First-principles data

DFT-PBEsol predicts that Ga5InN6 (space group P4/mmm) (on the lattice of Sc5InN6) (remark: doubtful) has a DOS within ~0.4 eV of E_F of 0.078 states/eV per atom.